DFT results

We ran DFT (r2SCAN) on La₃BiSe₂ (space group P3̄m1) (under 0.5 GPa) and found that its volume strain εV is -0.763 %.